First-principles data

r2SCAN predicts that Cu$_{2}$CdSnSeS$_{3}$ in Cm, monoclinic has a bulk modulus of 69 GPa.

Boltzmann equation in r²SCAN+rVV10, with Te's mass set to 32.1 predicts that CrTeBr in Pmmn (temperature: 300, mass of: Te, mass: 32.1) has a mean width of the phonons, as a share of their frequency, at 300 K by the Boltzmann equation in r2SCAN, with one element's mass changed of 0.84 %, a share of the lattice thermal conductivity that is tunnelling between modes at 300 K by the Boltzmann equation in r2SCAN, with one element's mass changed of 0.66 %, a share of the heat-carrying phonons' scattering that is by four-phonon collisions at 300 K by the Boltzmann equation in r2SCAN, with one element's mass changed of 12.3 % and a free path beyond which half of the heat is carried at 300 K by the Boltzmann equation in r2SCAN, with one element's mass changed of 29.0 nm.

r2SCAN predicts that Co21Ge2B6 in Fm-3m has a largest atomic moment of 2.09 μB, a magnetisation of 1.03 T, a size of the spin polarisation at Fermi level of 48 % and a lead of parallel spins over the best other order of 26 meV per magnetic atom. Measurements on it find a saturation moment per atom of 0.406 μB (Cr23C6 type).

r2SCAN predicts that Nd2Zn2Ga3 in Cmcm has a bulk modulus of 79 GPa.

r2SCAN predicts that a (01-11) slab of Au$_{2}$Al$_{3}$ in P-3m1, trigonal has a surface energy of 0.8 J/m2.

r2SCAN predicts that LiCo6Ge6 in P6/mmm has a magnetic moment of 0.1 μB/atom.

a photodiode's simulation (drift-diffusion, with HSE06's gap and AMSET on r²SCAN's bands) gives YSc2N3 in P-3m1 a quantum efficiency at 355 nm of 100 %.

r²SCAN0, of the electrons alone, at long wavelengths predicts that NaCaP in P-62m, hexagonal has a birefringence of 0.020 and a refractive index of 2.501.

r2SCAN gives Sc4Al4O11 in P1 a volume of 10 Å³/atom.

AMSET without the carriers' screening of phonons (r²SCAN's bands fitted to HSE06's, with spin-orbit coupling) predicts that ZnAlPSe in R3m, rhombohedral has a share of polar phonons in the pure crystal's scattering of holes at 900 K of 92 %, a ratio of the best axis's peak power factor with holes at 900 K by AMSET to the worst axis's at that doping of 1.0, a peak power factor with holes at 900 K by AMSET along the best axis of 29.7 μW/(cm K²), a conductivity with 10¹⁹ holes per cm³ at 900 K by AMSET of 19 S/cm and a mobility with 10¹⁹ holes per cm³ at 900 K by AMSET of 12 cm²/(V s).

r2SCAN gives Nb$_{4}$Co$_{4}$Si$_{7}$ in I4/mmm, tetragonal a density of 6.92 g/cm³, an energy above competing phases of -38 meV/atom, a cohesive energy of 5.79 eV/atom and a states at Fermi level of 0.50 per eV per atom.

r²SCAN, with HSE06's ε∞ predicts that tetragonal gadolinium molybdate has a static dielectric constant of 8. In experiments on Gd2Mo3O12 (Pba2), the static permittivity is 10 (298 K, constant stress).

PBEsol predicts that Pd$_{4}$Cu$_{3}$Al$_{2}$ in I4/mmm, tetragonal has a magnetic moment of 0.0 μB/atom.

r²SCAN+rVV10 gives CdZn$_{3}$Te$_{4}$ in P-43m, cubic a formation energy of -0.5 eV/atom.

Boltzmann equation in r²SCAN+rVV10 gives In$_{2}$AlSb$_{3}$ in I-4m2, tetragonal a share of the lattice thermal conductivity that is tunnelling between modes at 300 K by the Boltzmann equation in r2SCAN of 0.62 %, a ratio of the best direction's lattice thermal conductivity to the worst's at 300 K by the Boltzmann equation in r2SCAN of 1.70, a lattice thermal conductivity in its worst direction at 300 K by the Boltzmann equation in r2SCAN of 8.02 W/(m K), a mean width of the phonons, as a share of their frequency, at 300 K by the Boltzmann equation in r2SCAN of 0.76 % and a mean lattice thermal conductivity at 300 K by the Boltzmann equation in r2SCAN of 11.76 W/(m K).

r²SCAN+rVV10, with independent particles predicts that Nd$_{5}$AsTe$_{4}$ in I4/mmm, tetragonal has a film's extinction coefficient k at 193 nm of 2.22, a film's refractive index n at 193 nm of 1.76 and a thickness for an optical density of 3 at 193 nm of 48 nm.

r2SCAN predicts that TaPd$_{2}$ in Immm, orthorhombic has a shear modulus of 78 GPa and a Young's modulus of 210 GPa.

r²SCAN+rVV10 predicts that a (001) slab of TaI$_{2}$Cl$_{2}$ in Immm, orthorhombic has a surface energy of 0.2 J/m2.

r2SCAN predicts that ScHf$_{2}$Sb in I-4, tetragonal has a density of 9.59 g/cm³, an energy above competing phases of 74 meV/atom, a cohesive energy of 5.35 eV/atom and a states at Fermi level of 0.79 per eV per atom.

r²SCAN, at 300 K with vibrations gives Zr$_{3}$Mn$_{4}$Ge$_{4}$ in Immm, orthorhombic a volume at 300 K with vibrations by r2SCAN of 16.86 Å³ per atom.

r2SCAN gives Cd$_{4}$ZnS$_{5}$ in I-4, tetragonal a formation energy of -0.8 eV/atom.

r2SCAN gives Sc$_{4}$S$_{3}$ in Cmmm, orthorhombic a London penetration depth without defects in r2SCAN, with any correction for spin-orbit coupling of 79 nm, a coherence length without defects in r2SCAN, with any correction for spin-orbit coupling of 2585 nm, a product of λ and the phonons' mean square energy in r2SCAN, with any correction for spin-orbit coupling of 220 meV², a logarithmic mean energy of the phonons that couple in r2SCAN, with any correction for spin-orbit coupling of 20.9 meV and a thermodynamic critical field at 0 K of 1 mT.

r2SCAN predicts that the (111) surface of BeAl2SiN4 in I-42m (remark: may be polar) has a surface energy of 3.3 J/m2.

r²SCAN+U gives LaMnGaO$_{5}$ in Pbam, orthorhombic a magnetic moment of 0.0 μB/atom.

r2SCAN predicts that NpBi3 in Pm-3m has a formation energy of -0.3 eV/atom.

r²SCAN+rVV10 gives a (101) slab of SmIrSb in Pnma, orthorhombic a surface energy of 1.4 J/m2.

r2SCAN predicts that a (0001) slab of MnCoGe in P6$_{3}$mc, hexagonal has a surface energy of 1.3 J/m2.

r2SCAN gives Sc3Hf5N8 in R-3m a formation energy of -2.1 eV/atom.

PBEsol gives Pb3CrO6 in Cmc21 a shear modulus of 14 GPa and a Young's modulus of 38 GPa.

Boltzmann equation in r²SCAN+rVV10 gives CdInSbS in R3m, rhombohedral (remark: without scattering by electrons) a ratio of the best direction's lattice thermal conductivity to the worst's at 300 K by the Boltzmann equation in r2SCAN of 1.12, a lattice thermal conductivity in its worst direction at 300 K by the Boltzmann equation in r2SCAN of 6.39 W/(m K), a mean lattice thermal conductivity at 300 K by the Boltzmann equation in r2SCAN of 6.89 W/(m K) and a mean lattice thermal conductivity in r2SCAN with dispersion forces at 300 K in grains of 20 nm of 1.69 W/(m K).

r2SCAN gives LaRhCd$_{3}$ in P2$_{1}$/m, monoclinic a bulk modulus of 66 GPa.

r²SCAN+rVV10 predicts that CsMo3Se3 in P63/m has a bulk modulus of 36 GPa.